## B1 N2 Zr4 [Cmcm, No. 63], substitutional O impurity at the N site (O_N), 1/12 substitution
HSE06 hybrid DFT results
DOS within ~0.4 eV of E_F: 0.273 states/eV per atom

## Al6 Co2 Ni1 Rh2 Ru1 [Pmm2, No. 25]
r2SCAN meta-GGA results
polycrystalline transverse sound velocity: 4.078 km s⁻¹
θ_D from elastic constants: 582.6 K

## Sc5Fe2Cu [Fmmm], Au substituting for Cu, 1 in 4
TM results
remark: doubtful: it includes the strain energy of another functional's geometry
substitutional energy: -1.40 eV

## β-CuI [P-3m1, No. 164], two-dimensional crystal, 1-layer
r2SCAN+D3(BJ) results
energy of cleavage: 0.29 J m-2